DFT results

| Compound | Symmetry | Case | Method | Remark | Result |
|---|---|---|---|---|---|
| Ta3AlC2 | P63/mmc | - | optB88-vdW | - | electronic density of states near the Fermi level (within about 0.4 eV) 0.200 states/eV per atom |
| ordered Ba4PbAs0.5P0.5 | Amm2 | - | PBEsol+D3(BJ) | - | electronic density of states near the Fermi level (within about 0.4 eV) 0.650 states/eV per atom |
| Ba2Fe4S3Se3 | Amm2 | +1.5% shear strain between [010] and [001] | WC | doubtful | electronic density of states near the Fermi level (within about 0.4 eV) 0.706 states/eV per atom; strain-induced change in total energy 0.343 meV per atom; shear stress 0.363 GPa |
| LiV2O4 spinel | - | initial structure: Fd-3m | PBEsol | - | electronic density of states near the Fermi level (within about 0.4 eV) 0.674 states/eV per atom; spin polarization ratio near the Fermi energy 71.65 %; highest spin moment of any atom 1.229 μ_B |
| TiVO4 | Pc | +1.5% uniaxial deformation along [001] | r²SCAN | - | electronic density of states near the Fermi level (within about 0.4 eV) 0.259 states/eV per atom; spin polarization ratio near the Fermi energy 99.68 %; highest spin moment of any atom 1.040 μ_B |
| Zr2CN | P3m1 | - | r²SCAN | - | electronic density of states near the Fermi level (within about 0.4 eV) 0.238 states/eV per atom; total energy with respect to the P-3m1-ordered phase -19.17 meV per atom |
| Au3Cu5Sn8 | Pm | +1% uniaxial deformation along [001] | WC | - | electronic density of states near the Fermi level (within about 0.4 eV) 0.323 states/eV per atom |
| ZrTa3Si2 | Pmc21 | - | PBEsol | - | electronic density of states near the Fermi level (within about 0.4 eV) 0.592 states/eV per atom |
| HfCO4 | Pmmm | 5 GPa | rSCAN | doubtful | electronic density of states near the Fermi level (within about 0.4 eV) 0.204 states/eV per atom |
| TaNb6N7 | R-3m | - | AM05 | - | electronic density of states near the Fermi level (within about 0.4 eV) 0.486 states/eV per atom |
| Ti3TaNb2C6 | P2/m | +3% shear strain between [100] and [001] | r²SCAN | - | electronic density of states near the Fermi level (within about 0.4 eV) 0.284 states/eV per atom; strain-induced change in total energy 6.668 meV per atom; shear stress 6.633 GPa |
| HfZr2NbO8 | P-4m2 | 12 GPa | r²SCAN | doubtful | electronic density of states near the Fermi level (within about 0.4 eV) 0.249 states/eV per atom |